{"formula": "pristine monoclinic HfO₂(001)", "case": "etch step HF(g) → F (on 2 Hf) + H (on 1 O) (HF splitting its H-F bond, starting over Hf and O), 1.06 nm² supercell", "xc": "RPBE//r2SCAN+rVV10", "remark": "not checked against measurements; other bonds change too; the surface is metastable, as it has a lower form", "energy change for the same dissociation on going from isolated reactants to the most stable product identified (whose bonding need not match the equation) [eV]": -2.38}
{"formula": "GaN(0001), with three Cl for every four top Ga atoms", "case": "etch step *GaCl2 + HF(g) → *GaCl2-F + H (on 1 N) (HF splitting its H-F bond), 1.05 nm² supercell", "xc": "r2SCAN+rVV10", "remark": "not checked against measurements; other bonds change too; the polar slab has an unscreened field", "energy change for the same dissociation on going from isolated reactants to the most stable product identified (whose bonding need not match the equation) [eV]": 0.31}
{"formula": "amorphous InGaZnO₄ (6.9 OH/nm²)", "case": "etch step HF(g) → F (on 1 In) + H (on 1 O) (HF splitting its H-F bond, starting over Zn and O), 1.16 nm² supercell", "xc": "r2SCAN+rVV10", "remark": "not checked against measurements; one patch of a glass that a learned potential made; other bonds change too; the surface is metastable, as it has a lower form", "energy change for the same dissociation on going from isolated reactants to the most stable product identified (whose bonding need not match the equation) [eV]": -0.97}
{"formula": "rutile SnO₂(110) after surface fluorination to a terminal F coverage of 4.7/nm² and a bridging F coverage of 4.7/nm²", "case": "etch step *SnF + HCl(g) → *SnF-Cl + H (on 1 F) (HCl splitting its H-Cl bond), 1.29 nm² supercell", "xc": "rev-vdW-DF2//r2SCAN+rVV10", "remark": "not checked against measurements; other bonds change too; sensitive to the slab's thickness", "energy change for the same dissociation on going from isolated reactants to the most stable product identified (whose bonding need not match the equation) [eV]": 1.13}
{"formula": "hydroxylated monoclinic ZrO2(-111), with 4.5 bridging OH per nm²", "case": "etch step HF(g) → F (on 1 Zr) + H (on 1 O) (HF splitting its H-F bond, starting over Zr and O), cell area 1.33 nm²", "xc": "rev-vdW-DF2//r2SCAN+rVV10", "remark": "not checked against measurements; other bonds change too", "energy of the same dissociation (from the separated reactants to its lowest product found, which may be bonded otherwise than in the equation) [eV]": -1.30}
{"formula": "rutile TiO₂(110) after surface fluorination to a terminal F coverage of 5.2/nm² and a bridging F coverage of 5.2/nm²", "case": "etch step *TiF2 + HF(g) → *TiF2-F + H (on 1 O) (HF splitting its H-F bond), Ti–O = 1.86/1.90/1.90/2.02 Å and Ti–F = 1.97/1.97 Å for one Ti of the site before the step, 1.15 nm² supercell", "xc": "RPBE//r2SCAN+rVV10", "remark": "not checked against measurements; other bonds change too; sensitive to the slab's thickness; the surface is metastable, as it has a lower form", "energy change for the same dissociation on going from isolated reactants to the most stable product identified (whose bonding need not match the equation) [eV]": -1.22}
{"formula": "GaAs(110), with one OH on each top Ga and one H on each top As", "case": "etch step *AsH + HF(g) → F (on 1 Ga) + *AsH-H (HF splitting its H-F bond), 1.35 nm² supercell", "xc": "RPBE//r2SCAN+rVV10", "remark": "not checked against measurements; an adsorbed atom ends beneath the surface; other bonds change too; the surface is metastable, as it has a lower form", "energy change for the same dissociation on going from isolated reactants to the most stable product identified (whose bonding need not match the equation) [eV]": 0.24}
{"formula": "fluorinated wurtzite ZnO(10-10), with 11.9 F per nm²", "case": "etch step *ZnF2 + HF(g) → *ZnF2-F + H (on 1 O) (HF splitting its H-F bond), 1.34 nm² cell", "xc": "ωB97M-V//r2SCAN+rVV10", "remark": "not checked against measurements; an adsorbed atom ends beneath the surface; other bonds change too; the surface is metastable, as it has a lower form", "energy change for the same dissociation on going from isolated reactants to the most stable product identified (whose bonding need not match the equation) [eV]": -1.13}